First-principles data

| Formula | Symmetry | Functional | Remark | Mean atomic volume [Å3/atom] |
|---|---|---|---|---|
| In2AlPAs2 | Cm | PBE | - | 26.3 |
| orthorhombic Ge3 Ni2 Pd3 V1 | Amm2 | SevenNet-l3i5 (machine-learned potential) | doubtful: it relaxed to a cell whose proportions differ from the given one's by over 8% | 14.2 |